- inverse perovskite AlTi3N, r2SCAN structure: HSE06 + Boltzmann transport with a constant mean free path (remark: the same calculation in r2SCAN missed its lab check; the lattice has imaginary phonons at 295 K in one or more functionals) 295 K ordinary Hall coeff. (low field, − for electrons, + for holes) 1.01 ×10⁻¹⁰ m³/C